Computed values

Crystal, Functional, Chemical potential at which the surface clears [eV], Mean surface stress [N/m], Distance from a phase boundary [eV]
Sn in Si(001) at −2% strain under I at Δμ = 0 eV, LDA, -1.14, -0.0607, 1.1